Calculated properties

When niobium on the hafnium site in Hf₃GeO₈ (P-43m, no. 215) is calculated with r2SCAN with HSE06 band edges, the emission linewidth at 300 K for hole capture by the 0 charge state is 0.58 eV.
We ran r2SCAN+U on TiV₇O₁₂ (P1, no. 1) and found that its total magnetic moment per atom is 0.0 μB/atom.
When the (001) surface of Ag₃SbS₄ (I-42m, no. 121) (a half layer of Ag termination above 2 S, from the bulk band edges) is calculated with HSE06 hybrid DFT, the E_vac − E_VBM is 5.8 eV.
We ran HSE06 hybrid DFT on the (11-20) surface of InAlAs2 (R3m) (ending in InAlAs2 over InAlAs2, from the bulk band edges) and found that its E_vac − E_CBM is 3.9 eV.
When an antimony monovacancy in ScSbSe₃ (R3m, no. 160) is calculated with r2SCAN+rVV10 with HSE06 band edges (remark: further charges may be stable), the acceptor ionization energy (0/-1) is 0.01 eV, the transition level ε(0/-1) measured down from the CBM is 1.23 eV, the transition level ε(-1/-2) measured from the VBM is 0.04 eV, the transition level ε(-1/-2) measured down from the CBM is 1.20 eV, the transition level ε(-2/-3) measured from the VBM is 0.09 eV and the transition level ε(-2/-3) measured down from the CBM is 1.15 eV.
When interstitial H in SrLa2S2F4 (I4/mmm) is calculated with HSE06 hybrid DFT, the transition level ε(+1/-1) measured from the VBM is 2.03 eV and the transition level ε(+1/-1) measured down from the CBM is 0.72 eV.
We ran r2SCAN with HSE06 band edges on a hydrogen interstitial defect in stannite Cu₂ZnSnSe₄ (growth conditions most conducive to defect formation) and found that its defect formation energy at mid-gap is 1.49 eV.
We ran r2SCAN meta-GGA on the (0001) surface of PtAuIn₂ (P-3m1, no. 164) (Au termination above In) and found that its vacuum work function is 4.7 eV.
We ran r2SCAN with HSE06 band edges on a zirconium monovacancy in ZrO₂ (Pca2₁, no. 29) (remark: further charges may be stable) and found that its no. of unpaired e⁻ (charge +2) is 0.00, its no. of unpaired e⁻ (charge +1) is 1, its no. of unpaired e⁻ (charge -1) is 1, its no. of unpaired e⁻ (charge -2) is 0.00 and its no. of unpaired e⁻ (charge -4) is 0.00.
When the (0001) surface of ZrAuZn₄ (P6/mmm, no. 191) (Au termination above 2 Zn) is calculated with r2SCAN meta-GGA, the vacuum work function is 3.9 eV.
When the (10-10) surface of Tl3AsO4 (P63) (ending in Tl over O and Tl, from the bulk band edges) is calculated with r2SCAN meta-GGA, the E_vac − E_VBM is 5.5 eV.
When the (001) surface of hashemite (BaCrO₄) (O termination above O and Ba, from the bulk band edges) is calculated with r2SCAN meta-GGA, the E_vac − E_VBM is 7.7 eV.